Simulation summary

We ran HISS on a neutral Ta vacancy in TaNbFe2B2 (Amm2) (30-atom cell) and found that its density of states N(E) averaged over approximately EF ± 0.4 eV is 0.213 states/eV per atom, its spin polarization near EF is -10.82 %, its M_tot per cell is 25.75 Bohr magnetons and its largest local magnetic moment (spin contribution) is 3.165 Bohr magnetons.

We ran hybrid DFT (HSE06) on the (100) surface of Ga6PAs5 (C2) (6.0 Å film) and found that its computed band gap Eg is 0.91 eV.